[DFT (r2SCAN)] monoclinic YbAlF₅ (C2/c): average volume per atom = 13.5 Å^3/atom
[DFT (PBEsol)] tetragonal Dy₂Rh₂CdBi₂ (P-4m2): D_calc = 11.46 g/cc, total DOS at the Fermi energy = 0.27 per eV per atom
[DFT (r2SCAN)] orthorhombic SrMg₂In (Cmcm): bandwidth of hyperbolic dispersion = 0.00 eV, CIE 1976 a,b chroma = 1, lightness L* = 86, a* value = -1, b* value = -1, smallest eigenvalue of the plasma frequency tensor = 2.66 eV
[DFT (r2SCAN)] ScCrSe2S (P-1): enthalpy of formation = -1.40 eV/atom